Relaxed structures from a DFT study of interstitial O near the interface of HfO2/SiO2 on Si(110)

They can include metastable forms and reference structures, such as a clean host or a free molecule. Learned potentials proposed many of the starting structures, and made any amorphous part.

A periodic cell (H4Hf34O131Si122, charge -2), relaxed in r2SCAN:
291
Lattice="10.8885 0 0 0 11.549 0 -0.6497 0.8591 35.8661" pbc="T T T"
Si 2.338 5.905 0.139
Si 6.69 7.935 0.207
Si 2.539 9.856 0.221
Si 6.732 3.932 0.297
Si 8.008 5.959 0.261
Si 1.093 7.943 0.262
Si 7.864 10.006 0.289
Si 8.083 2.017 0.45
Si 2.55 2.143 0.412
Si 1.225 0.215 0.545
Si 6.466 0.353 0.476
Si 1.077 3.961 0.468
Si 3.888 5.965 2.044
Si 5.291 7.892 2.144
Si 5.321 4.061 2.227
Si 3.864 9.783 2.203
Si 9.294 9.85 2.231
Si 3.896 2.174 2.329
Si 9.297 5.968 2.268
Si 10.681 7.913 2.253
Si 5.151 0.199 2.36
Si 10.75 0.158 2.432
Si 9.415 2.084 2.362
Si 10.67 4.048 2.39
Si 2.565 5.978 4.082
Si 6.594 7.884 4.13
Si 6.61 0.182 4.206
Si 2.519 2.149 4.232
Si 7.964 2.112 4.21
Si 6.629 4.063 4.188
Si 7.982 5.984 4.201
Si 1.158 7.884 4.174
Si 2.546 9.782 4.177
Si 7.966 9.805 4.177
Si 1.224 0.175 4.287
Si 1.178 4.078 4.26
Si 5.258 0.193 6.121
Si 10.7 0.185 6.141
Si 3.909 2.129 6.125
Si 9.342 2.122 6.141
Si 5.264 4.054 6.104
Si 3.889 5.971 6.064
Si 9.337 5.979 6.124
Si 5.259 7.883 6.067
Si 10.719 7.887 6.122
Si 3.913 9.805 6.106
Si 9.334 9.804 6.115
Si 10.703 4.059 6.183
Si 6.611 0.198 8.043
Si 2.556 2.123 8.049
Si 6.616 4.045 8.035
Si 2.561 5.957 8.043
Si 7.97 5.977 8.028
Si 1.207 7.897 8.038
Si 6.588 7.882 8.001
Si 2.567 9.816 8.048
Si 7.956 9.802 8.041
Si 1.204 11.736 8.013
Si 7.983 2.124 8.076
Si 1.19 4.042 8.108
Si 9.397 5.989 9.891
Si -0.155 7.913 9.949
Si 5.232 7.88 9.927
Si 10.678 11.722 9.853
Si 3.876 2.132 10.001
Si 9.384 2.118 9.991
Si 5.296 4.022 9.985
Si -0.176 4.066 10.044
Si 3.9 5.925 10.011
Si 3.893 9.822 10.017
Si 9.329 9.81 9.959
Si 5.256 11.748 9.967
Si 1.102 11.727 11.739
Si 2.348 2.164 11.826
Si 6.84 4.015 11.792
Si 8.08 5.99 11.788
Si 6.692 7.869 11.75
Si 6.655 11.765 11.85
Si 1.232 7.861 11.854
Si 8.023 9.817 11.934
Si 8.099 2.052 11.967
Si 2.536 5.935 11.972
Si 2.506 9.84 11.959
Si 1.01 4.067 12.106
Si 5.352 4.09 13.514
Si 5.133 0.436 13.601
Si 3.808 2.337 13.577
Si 5.382 8 13.653
Si 4.095 9.914 13.732
Si -0.136 11.72 13.701
Si 4.059 6.002 13.795
Si 9.274 6.002 13.796
Si -0.071 7.783 13.773
Si 9.496 9.687 13.836
Si 9.209 1.897 14.109
Si 10.428 3.99 14.141
O 1.234 11.885 14.653
H 5.833 0.704 14.858
H 8.272 6.223 14.875
O 6.392 8.339 14.894
O 3.256 2.782 15.095
O 5.608 3.933 15.176
O 0.861 7.807 15.155
O 3.495 5.465 15.276
O 8.779 9.306 15.272
O 8.229 1.481 15.382
O 3.887 9.675 15.353
O 0.254 4.222 15.625
Si 4.086 4.014 15.848
Si 7.287 9.217 15.92
O 6.872 10.785 16.047
Si 1.272 11.548 16.231
O 0.454 10.155 16.34
Si 7.631 0.566 16.628
Si 0.939 8.623 16.551
Si 3.47 9.906 16.885
O 2.733 11.352 16.873
O 0.541 1.157 17.014
Si -0.144 4.501 17.17
O 2.434 8.679 17.164
O 9.383 5.381 17.277
O 7.177 8.472 17.314
O 4.032 3.885 17.421
O 6.529 1.374 17.51
O -0.04 8.019 17.644
O 8.823 11.638 17.605
O 1.034 5.276 17.95
O 10.415 3.161 17.997
O 4.56 9.926 18.068
Si 0.497 1.946 18.412
Si 8.634 5.776 18.643
O 7.048 5.915 18.565
O 1.946 2.342 19.013
Si 6.524 1.797 19.098
O 8.999 7.342 19.107
Hf 6.867 7.955 19.191
Si 10.496 8.01 19.212
O 7.302 3.181 19.252
Hf 3.676 3.703 19.379
Hf 9.164 11.14 19.498
O -0.094 1.029 19.633
Si 1.252 5.534 19.565
O 4.797 7.911 19.635
Si 4.267 9.488 19.638
O 5.021 2.034 19.735
O 2.834 5.552 19.768
O 7.752 9.648 19.808
O 10.413 9.453 19.923
O 7.308 0.636 19.958
O 8.999 4.999 20.01
O 0.604 6.986 19.953
O 2.771 9.793 20.091
O 0.568 4.376 20.447
O 5.05 4.831 20.428
Hf 7.008 4.559 20.659
O 5.294 10.138 20.693
O 6.761 6.747 20.958
Hf 1.611 1.468 21.129
O 3.039 2.955 21.159
Hf 4.547 6.66 21.44
O 9.072 11.283 21.521
Hf 6.968 10.774 21.601
O 3.216 12.024 21.725
Hf 10.099 4.787 21.895
O 0.776 11.184 21.926
Hf 4.619 2.065 22.03
O 6.391 3.065 21.971
O 3.14 7.973 22.015
O 9.59 7.378 22.103
Hf 2.53 10.005 22.118
Hf 10.029 9.448 22.268
O 8.042 5.033 22.467
O 7.828 9.184 22.498
O 9.566 3.001 22.628
O 3.447 5.528 22.719
O 5.711 11.961 22.659
Hf 7.742 7.136 22.811
O 1.102 2.057 22.944
O 0.995 8.773 22.925
O 0.61 5.505 22.988
O 5.629 7.374 23.072
Hf 10.14 0.845 23.354
Hf 1.807 6.967 23.429
O 3.756 2.852 23.729
Hf 7.64 3.039 23.655
O 3.837 10.086 23.703
O 8.252 1.144 23.767
O 9.911 10.488 23.884
O 6.016 4.769 24.372
Hf 4.047 4.845 24.492
Hf 4.811 8.524 24.622
O 6.043 2.031 24.712
O 8.414 6.646 24.699
O 6.352 9.978 24.674
Hf 5.163 11.707 24.668
Hf 2 2.244 24.825
O 3.346 6.972 24.782
O 0.207 1.165 25.137
O 2.148 4.218 25.296
O 3.341 0.763 25.427
O 0.739 6.843 25.352
O 8.071 3.558 25.558
Hf 7.153 5.478 25.957
O 5.949 7.159 26.015
Hf 9.81 7.321 26.103
O 9.286 9.143 26.058
Hf 7.758 10.418 26.157
O 4.269 9.165 26.413
O 6.024 11.79 26.492
O 4.003 5.413 26.633
O 8.799 12.04 26.597
Hf 6.727 2.242 26.679
Hf 1.849 5.676 26.791
O 1.686 2.024 26.974
Hf -0.142 12.065 27.112
O 6.32 4.207 27.27
O 8.618 6.137 27.292
O 4.607 2.343 27.43
O 1.712 10.826 27.39
Hf 3.259 0.752 27.526
Hf 4.533 7.495 27.48
O 0.235 4.725 27.595
O 2.492 7.458 27.678
O 7.16 9.694 27.843
O -0.1 7.503 27.944
Hf 4.585 4.221 28.328
Hf 1.228 9.02 28.296
O 2.595 4.461 28.428
O -0.413 1.823 28.493
O 7.163 1.898 28.574
O -0.462 10.393 28.555
Hf 1.064 3.126 28.721
Hf 9.723 5.775 28.997
O 5.161 6.073 29.005
O 4.962 8.598 29.105
O 4.304 11.388 29.086
O 2.576 1.754 29.389
Hf 6.13 10.193 29.371
O 8.293 4.575 29.717
O 8.262 11.398 29.739
Si 7.496 1.269 29.978
Si 9.697 10.64 29.996
O 1.932 9.036 30.081
O 0.219 4.472 30.171
O 4.777 3.252 30.285
O 9.365 7.027 30.394
Hf 4.123 1.21 30.576
O 6.119 12.198 30.642
Hf 5.444 7.208 30.725
O 6.935 8.999 30.722
O 9.405 9.34 30.805
O -0.209 11.626 30.838
O 8.299 2.269 30.919
Si 8.136 3.883 31.151
Si 8.324 8.058 31.232
O 7.19 6.789 31.464
Si 2.508 8.547 31.527
O 4.089 8.401 31.634
O 0.424 2.45 31.72
Si 0.036 4.025 31.731
Si 5.139 4.092 31.678
O 4.592 5.57 31.66
O 6.729 4.013 31.938
O 1.796 7.121 31.856
Si -0.101 0.977 32.149
O 9.381 4.255 32.157
O 3.426 11.805 32.163
O 1.086 4.763 32.714
O 1.988 9.593 32.656
O 4.404 3.06 32.759
O 9.366 1.023 32.925
O 8.608 8.342 32.864
Si 1.261 6.324 33.128
Si 2.365 11.078 33.143
O 1.002 11.945 33.174
O -0.215 6.801 33.542
Si 9.463 7.733 34.032
Si 4.322 3.035 34.38
O 2.231 6.528 34.444
Si 8.946 1.104 34.461
O 2.812 10.934 34.723
O 8.125 11.303 34.848
O 8.113 2.454 34.851
O 2.782 3.05 34.879
O 5.075 4.385 34.909
H 5.122 8.77 34.897
O 5.002 1.672 34.961
O 8.522 6.798 34.986
O 10.155 8.893 34.97
H -0.519 4.654 35.196
O -0.579 1.214 35.284

A periodic cell (H4Hf34O131Si122, charge -2), relaxed in r2SCAN:
291
Lattice="10.8885 0 0 0 11.549 0 -0.6497 0.8591 35.8661" pbc="T T T"
Si 2.397 5.906 0.166
Si 8.031 6.043 0.292
Si 1.163 7.961 0.318
Si 6.711 8.015 0.254
Si 2.526 9.917 0.25
Si 7.88 10.095 0.328
Si 2.592 2.191 0.435
Si 6.753 4.024 0.365
Si 6.467 0.444 0.482
Si 8.084 2.103 0.524
Si 1.103 3.989 0.52
Si 1.223 0.285 0.556
Si 3.914 6.003 2.087
Si 5.301 7.946 2.178
Si 3.872 9.837 2.227
Si 5.345 4.109 2.287
Si 9.338 6.017 2.29
Si 10.72 7.958 2.293
Si 9.319 9.896 2.264
Si 5.169 0.245 2.379
Si 9.428 2.136 2.422
Si 3.92 2.219 2.363
Si 10.697 4.089 2.438
Si 10.764 0.212 2.455
Si 2.586 6.015 4.122
Si 6.631 0.213 4.232
Si 6.656 4.099 4.238
Si 8.008 6.023 4.223
Si 1.184 7.923 4.222
Si 6.615 7.922 4.157
Si 2.568 9.822 4.213
Si 7.993 9.838 4.213
Si 1.242 0.212 4.313
Si 7.982 2.145 4.266
Si 2.542 2.184 4.265
Si 1.203 4.113 4.306
Si 5.287 4.08 6.149
Si 3.911 5.996 6.103
Si 5.282 7.909 6.094
Si 3.933 9.83 6.146
Si 5.283 0.215 6.155
Si 10.725 0.209 6.175
Si 9.364 2.143 6.189
Si 3.933 2.151 6.159
Si 10.724 4.081 6.225
Si 9.36 6.005 6.155
Si 10.743 7.912 6.17
Si 9.357 9.828 6.155
Si 1.228 0.197 8.05
Si 6.612 7.897 8.023
Si 6.632 0.208 8.084
Si 2.582 2.133 8.084
Si 8.005 2.134 8.123
Si 1.212 4.052 8.148
Si 6.642 4.057 8.077
Si 2.582 5.968 8.081
Si 7.994 5.991 8.064
Si 1.23 7.91 8.088
Si 2.591 9.829 8.097
Si 7.981 9.815 8.083
Si 9.42 5.993 9.933
Si 5.25 7.882 9.94
Si 10.703 11.72 9.893
Si 3.903 2.128 10.037
Si 9.408 2.113 10.037
Si 5.323 4.02 10.027
Si 3.925 5.923 10.044
Si -0.13 7.916 10.003
Si 9.351 9.81 10.007
Si 5.283 11.742 10.015
Si -0.156 4.065 10.082
Si 3.913 9.822 10.074
Si 6.875 4.001 11.83
Si 8.102 5.985 11.832
Si 6.707 7.862 11.753
Si 1.123 11.713 11.783
Si 2.37 2.149 11.856
Si 1.254 7.855 11.915
Si 6.683 11.744 11.903
Si 8.13 2.032 12.018
Si 2.555 5.926 12
Si 2.534 9.832 12.035
Si 8.056 9.794 11.993
Si 1.034 4.052 12.138
Si 5.375 4.074 13.537
Si 3.835 2.318 13.602
Si 5.39 7.99 13.646
Si 5.16 0.417 13.66
Si 4.083 5.987 13.812
Si 9.298 5.971 13.843
Si 4.118 9.902 13.835
Si -0.1 11.679 13.757
Si -0.025 7.736 13.856
Si 9.538 9.643 13.91
Si 9.229 1.852 14.169
Si 10.453 3.954 14.172
O 1.292 11.799 14.688
O 6.486 8.334 14.801
H 5.861 0.706 14.914
H 8.299 6.183 14.926
O 3.273 2.771 15.112
O 5.627 3.92 15.199
O 0.912 7.717 15.237
O 3.516 5.456 15.293
O 8.21 1.43 15.409
O 8.824 9.281 15.351
O 3.995 9.659 15.47
O 0.312 4.193 15.638
Si 4.102 4.004 15.86
Si 7.306 9.146 15.934
O 6.882 10.708 16.115
Si 1.311 11.46 16.269
O 0.514 10.059 16.372
Si 1.012 8.543 16.632
Si 7.616 0.519 16.668
O 0.514 1.055 17.003
Si 3.543 9.874 17.006
O 2.756 11.298 16.958
Si -0.101 4.432 17.185
O 7.115 8.268 17.24
O 2.512 8.627 17.238
O 9.428 5.305 17.31
O 4.041 3.874 17.431
O 6.495 1.304 17.555
O 8.818 11.652 17.647
O 0.028 7.959 17.736
O 10.413 3.081 17.969
O 1.072 5.187 17.995
O 4.632 9.942 18.197
Si 0.46 1.845 18.396
O 7.087 5.74 18.578
Si 8.668 5.618 18.693
O 1.929 2.256 18.962
O 9.028 7.19 19.15
Hf 6.897 7.801 19.147
Si 6.483 1.687 19.157
O 7.295 3.05 19.346
Si 10.5 7.91 19.287
Hf 3.66 3.626 19.37
Hf 8.966 11.04 19.536
O -0.13 0.973 19.647
Si 1.261 5.441 19.615
O 7.765 9.494 19.586
O 4.869 7.905 19.728
O 4.969 1.976 19.756
O 2.848 5.514 19.815
Si 4.42 9.513 19.795
O 0.612 6.88 20.032
O 10.386 9.344 20.02
O 7.214 0.532 20.052
O 9.021 4.826 20.059
O 2.869 9.697 20.155
O 0.593 4.227 20.441
O 5.042 4.713 20.454
Hf 7.004 4.434 20.732
O 6.775 6.591 20.946
O 5.403 10.127 20.911
Hf 1.54 1.484 21.054
O 2.957 2.943 21.138
Hf 4.526 6.549 21.391
O 9.006 11.182 21.558
O 3.096 11.995 21.641
Hf 10.085 4.4 21.918
Hf 4.513 2.01 22.039
O 0.676 11.195 22.015
O 6.314 3 22.103
Hf 2.457 9.995 22.098
O 9.656 7.325 22.153
O 3.291 7.973 22.241
Hf 9.977 9.338 22.215
Hf 6.934 10.834 22.154
O 7.851 9.021 22.407
O 8.112 4.912 22.493
O 9.321 2.703 22.74
O 3.322 5.49 22.662
O 0.933 2.159 22.813
Hf 7.809 6.989 22.776
O 0.964 8.698 22.819
O 5.412 12.007 22.86
O 0.455 5.331 22.972
O 5.673 7.129 23.049
Hf 10.12 0.79 23.211
Hf 1.633 6.846 23.363
O 3.704 10.075 23.641
O 8.055 0.75 23.66
O 3.686 2.795 23.741
Hf 7.447 2.773 23.847
O 9.783 10.411 23.893
O 6.495 10.154 24.192
Hf 4.566 8.262 24.283
Hf 3.919 4.732 24.439
O 5.905 4.608 24.475
O 8.261 6.667 24.747
Hf 1.865 2.235 24.818
O 3.149 6.914 24.753
Hf 4.885 11.386 24.856
O 0.092 1.172 25.012
O 6.043 1.703 24.979
O 1.966 4.232 25.157
O 0.625 6.805 25.226
O 3.135 0.748 25.419
Hf 8.214 10.547 25.364
O 7.857 3.514 25.649
O 4.545 9.49 25.87
Hf 6.955 5.582 26.009
O 5.646 7.186 25.96
O 9.507 9.167 26.009
Hf 9.774 7.313 26.111
O 8.703 12.138 26.402
O 3.864 5.198 26.467
Hf 1.826 5.735 26.7
Hf 6.369 2.371 26.842
O 1.568 2.123 26.914
O 5.238 11.795 26.897
O 7.159 9.984 26.985
Hf -0.295 0.71 27.084
O 8.518 6.199 27.322
O 1.395 11.101 27.274
O 2.499 7.552 27.444
O 4.408 2.575 27.456
O 6.29 4.335 27.487
O 0.151 4.772 27.504
Hf 4.443 8.21 27.458
Hf 3.192 12.172 27.61
O -0.065 7.47 27.898
O 3.282 9.85 28.035
Hf 1.365 9.21 28.162
Hf 4.403 4.469 28.294
Hf 6.231 10.814 28.409
O 10.343 1.997 28.502
O 2.436 4.701 28.467
O 10.213 10.62 28.456
O 6.86 1.505 28.599
Hf 1.058 3.144 28.641
O 4.837 6.484 28.793
Hf 9.836 5.801 28.894
O 5.64 8.963 28.982
O 4.455 11.726 29.293
O 2.494 1.826 29.391
O 8.28 4.801 29.726
Si 9.503 10.728 29.878
O 7.949 11.366 29.875
Si 7.324 1.347 30.149
O 0.211 4.421 30.127
O 1.506 9.054 30.107
O 4.674 3.525 30.269
O 9.185 9.288 30.422
Hf 5.379 7.426 30.464
O 9.818 6.844 30.622
Hf 4.078 1.452 30.697
O 8.409 2.389 30.656
O -0.485 11.618 30.879
O 7.253 7.575 31.004
O 6.063 1.247 31.119
Si 8.206 3.96 31.074
Si 8.806 7.94 31.187
O 3.933 8.54 31.169
Si 2.352 8.624 31.411
Si 5.212 4.265 31.642
O 4.856 5.811 31.6
Si 0.071 4.02 31.692
O 0.419 2.43 31.755
O 6.805 4.095 31.874
O 1.831 7.175 31.942
O 9.419 4.265 32.138
Si -0.222 0.999 32.151
O 3.297 12.024 32.249
O 2.084 9.643 32.643
O 1.148 4.765 32.655
O 4.433 3.311 32.77
O 8.976 8.331 32.767
O 9.256 1.179 32.937
Si 2.293 11.155 33.146
Si 1.336 6.294 33.168
O 0.825 11.839 33.151
O -0.12 6.702 33.731
Si 9.588 7.716 34.09
Si 4.36 3.173 34.389
Si 8.94 1.221 34.5
O 2.32 6.47 34.486
O 2.744 11.022 34.729
O 8.115 2.559 34.926
O 2.82 3.143 34.901
O 8.456 6.899 34.92
H 5.154 8.831 34.935
O 8.166 11.393 34.904
O 5.046 1.799 34.951
O 5.105 4.507 34.965
O 10.218 8.894 35.025
O -0.547 1.336 35.263
H -0.506 4.663 35.263

A periodic cell (H4Hf34O131Si122, charge -2), relaxed in r2SCAN:
291
Lattice="10.8885 0 0 0 11.549 0 -0.6497 0.8591 35.8661" pbc="T T T"
Si 2.427 5.863 0.204
Si 8.066 6.03 0.245
Si 2.595 9.904 0.249
Si 6.798 3.99 0.33
Si 1.234 7.943 0.328
Si 6.731 7.991 0.253
Si 7.915 10.059 0.328
Si 6.51 0.409 0.498
Si 8.13 2.065 0.494
Si 2.605 2.161 0.459
Si 1.256 0.245 0.561
Si 1.118 3.962 0.552
Si 3.953 5.979 2.102
Si 5.331 7.927 2.185
Si 3.914 9.824 2.235
Si 5.391 4.089 2.27
Si 9.364 6.004 2.263
Si 10.76 7.939 2.287
Si 9.349 9.87 2.264
Si 5.207 0.231 2.393
Si 9.449 2.112 2.414
Si 3.955 2.204 2.368
Si 10.787 0.189 2.453
Si 10.706 4.069 2.454
Si 2.613 6.002 4.126
Si 6.659 0.202 4.242
Si 6.685 4.089 4.23
Si 8.035 6.014 4.204
Si 1.211 7.91 4.221
Si 6.64 7.909 4.163
Si 2.592 9.813 4.208
Si 8.018 9.825 4.211
Si 1.267 0.203 4.308
Si 8.006 2.133 4.261
Si 2.567 2.176 4.263
Si 1.224 4.104 4.31
Si 5.308 4.077 6.139
Si 3.932 5.992 6.105
Si 9.379 6.003 6.142
Si 5.3 7.906 6.099
Si 3.952 9.827 6.14
Si 5.3 0.212 6.153
Si 10.744 0.207 6.167
Si 9.386 2.142 6.184
Si 3.953 2.15 6.156
Si 10.743 4.081 6.225
Si 10.762 7.909 6.162
Si 9.377 9.825 6.15
Si 1.242 0.204 8.041
Si 8.007 5.998 8.05
Si 6.624 7.902 8.034
Si 6.646 0.215 8.078
Si 2.593 2.142 8.077
Si 8.019 2.141 8.115
Si 1.226 4.061 8.148
Si 6.655 4.063 8.07
Si 2.597 5.976 8.078
Si 1.244 7.915 8.079
Si 2.603 9.834 8.084
Si 7.993 9.821 8.073
Si 9.427 6.007 9.919
Si -0.178 11.735 9.88
Si 3.908 2.145 10.028
Si 9.417 2.13 10.029
Si 5.326 4.036 10.017
Si 3.932 5.94 10.043
Si -0.123 7.93 9.988
Si 5.262 7.896 9.959
Si 9.36 9.825 9.992
Si 5.287 11.76 10
Si -0.149 4.082 10.078
Si 3.923 9.836 10.056
Si 2.368 2.174 11.843
Si 6.869 4.025 11.822
Si 8.101 6.004 11.813
Si 6.713 7.885 11.786
Si 1.128 11.734 11.768
Si 1.256 7.877 11.899
Si 6.684 11.774 11.884
Si 8.127 2.061 12.004
Si 2.555 5.947 11.995
Si 8.054 9.825 11.969
Si 2.539 9.854 12.005
Si 1.032 4.076 12.137
Si 5.371 4.103 13.534
Si 5.16 0.454 13.633
Si 3.828 2.348 13.588
Si 5.397 8.011 13.688
Si -0.117 11.718 13.727
Si 4.076 6.015 13.809
Si 9.291 5.999 13.821
Si -0.05 7.774 13.82
Si 4.121 9.934 13.793
Si 9.518 9.684 13.879
Si 9.225 1.891 14.15
Si 10.446 3.987 14.168
O 1.26 11.868 14.674
H 5.857 0.767 14.883
H 8.29 6.217 14.902
O 6.406 8.316 14.938
O 3.264 2.793 15.101
O 5.616 3.945 15.198
O 0.873 7.762 15.209
O 3.502 5.479 15.287
O 8.78 9.319 15.308
O 8.235 1.472 15.417
O 3.911 9.71 15.416
O 0.272 4.228 15.65
Si 4.087 4.027 15.853
Si 7.289 9.215 15.955
O 6.849 10.779 16.062
O 0.463 10.118 16.336
Si 1.26 11.522 16.251
Si 0.952 8.598 16.595
Si 7.604 0.56 16.65
Si 3.472 9.92 16.947
O 2.704 11.352 16.937
O 0.464 1.109 17.005
Si -0.136 4.489 17.195
O 2.449 8.674 17.204
O 9.397 5.373 17.32
O 4.016 3.899 17.425
O 7.185 8.48 17.356
O 6.505 1.374 17.535
O 8.771 11.612 17.646
O -0.036 8.021 17.697
O 10.393 3.14 17.994
O 1.052 5.25 17.98
O 4.556 9.955 18.138
Si 0.438 1.897 18.403
O 7.041 5.867 18.573
Si 8.624 5.732 18.683
O 1.904 2.276 18.981
Si 6.477 1.763 19.133
O 8.983 7.302 19.144
Hf 6.844 7.902 19.214
O 7.295 3.12 19.336
Si 10.47 7.985 19.256
Hf 3.636 3.686 19.367
Hf 9.043 11.095 19.54
O -0.163 0.996 19.635
Si 1.238 5.518 19.599
O 4.967 2.038 19.734
O 4.78 7.91 19.656
Si 4.248 9.489 19.7
O 2.821 5.555 19.82
O 7.677 9.596 19.887
O 7.198 0.57 20.001
O 0.584 6.961 19.99
O 10.354 9.427 19.973
O 8.979 4.947 20.052
O 2.736 9.81 20.105
O 0.55 4.319 20.423
O 5.017 4.762 20.46
Hf 6.986 4.514 20.723
O 5.226 10.102 20.827
O 6.736 6.68 20.967
Hf 1.569 1.447 21.072
O 2.956 2.952 21.123
Hf 4.476 6.614 21.428
O 8.989 11.271 21.556
Hf 6.88 10.758 21.758
O 3.138 12.029 21.77
Hf 10.083 4.591 21.906
Hf 4.542 2.121 22.034
O 3.088 7.958 21.983
O 0.689 11.191 21.983
O 6.358 3.057 22.062
O 9.581 7.401 22.099
Hf 2.473 9.989 22.135
Hf 9.976 9.415 22.261
O 8.074 4.99 22.507
O 7.81 9.134 22.55
O 9.407 2.839 22.696
O 3.387 5.539 22.747
O 5.587 12.04 22.656
O 0.977 2.17 22.804
Hf 7.766 7.071 22.819
O 0.533 5.458 22.93
O 0.943 8.77 22.926
O 5.631 7.312 23.049
Hf 10.116 0.856 23.269
Hf 1.727 6.944 23.424
O 3.735 2.91 23.723
O 3.747 10.024 23.727
Hf 7.533 2.898 23.785
O 8.189 0.95 23.87
O 9.771 10.47 23.905
O 6.312 10.142 24.442
O 5.954 4.641 24.455
Hf 4.866 8.457 24.545
Hf 3.994 4.889 24.553
Hf 4.926 11.651 24.638
Hf 1.874 2.314 24.734
O 3.31 7.098 24.72
O 6.039 1.839 24.824
O 8.319 6.7 24.754
O 0.189 1.146 25.008
O 3.088 0.81 25.244
O 2.037 4.299 25.197
O 0.601 6.778 25.259
Hf 8.193 10.588 25.482
O 7.907 3.531 25.668
Hf 7.097 5.503 26.034
O 5.77 7.053 25.956
O 9.517 9.202 26.032
Hf 9.787 7.352 26.177
O 4.611 9.261 26.36
O 8.917 12.081 26.482
O 3.818 5.443 26.627
O 5.158 11.86 26.673
Hf 6.39 2.41 26.767
Hf 1.634 5.626 26.769
O 1.56 2.132 26.893
O 4.358 2.672 27.141
O 7.17 10.109 27.088
Hf -0.097 12.078 27.096
Hf 3.235 0.909 27.435
O 6.191 4.356 27.448
O 8.534 6.166 27.354
O 2.303 7.433 27.355
O 1.774 10.986 27.366
Hf 4.327 7.457 27.484
O 0.036 4.604 27.584
O -0.086 7.332 27.964
Hf 5.47 10.162 27.988
Hf 1.541 9.106 28.323
Hf 4.324 4.279 28.401
O 6.868 1.783 28.535
O 2.374 4.601 28.461
O 3.502 9.174 28.514
O -0.392 10.453 28.474
O -0.416 1.725 28.576
Hf 0.99 3.073 28.731
O 5.835 8.338 28.808
Hf 9.782 5.753 28.979
O 4.654 6.158 29.062
O 4.363 11.641 29.058
O 2.656 1.953 29.306
O 8.188 11.444 29.649
O 8.223 4.758 29.814
Si 9.59 10.659 29.801
Si 7.392 1.254 29.957
O 0.186 4.382 30.179
O 4.733 3.403 30.311
O 1.503 8.931 30.278
O 9.103 9.237 30.311
Hf 4.175 1.283 30.62
Hf 5.425 7.316 30.557
O 8.396 2.301 30.659
O 9.785 6.811 30.679
O 6.107 1.012 30.922
O -0.371 11.437 30.897
Si 8.189 3.837 31.122
O 7.252 7.551 31.219
Si 8.808 7.959 31.216
O 4.029 8.486 31.27
Si 2.438 8.517 31.519
O 0.444 2.335 31.682
Si 0.061 3.923 31.737
Si 5.237 4.15 31.706
O 4.906 5.694 31.712
O 6.814 3.934 31.972
O 1.966 7.035 32.008
Si -0.161 0.883 32.119
O 9.413 4.14 32.184
O 3.358 11.863 32.159
O 1.126 4.665 32.716
O 4.426 3.188 32.797
O 9.125 8.434 32.753
O 2.163 9.519 32.771
O 9.33 1.085 32.924
Si 2.365 11.071 33.149
O 0.917 11.791 33.141
Si 1.369 6.195 33.215
O -0.076 6.689 33.734
Si 9.656 7.743 34.072
Si 4.369 3.107 34.413
Si 8.993 1.157 34.48
O 2.342 6.357 34.542
O 2.824 11.032 34.739
O 8.168 2.499 34.907
O 2.832 3.098 34.927
O 8.479 6.944 34.865
H 5.163 8.823 34.942
O 8.202 11.344 34.902
O 5.058 1.74 34.982
O 5.125 4.448 34.961
O -0.599 8.887 35.043
O -0.499 1.275 35.254
H -0.484 4.658 35.284
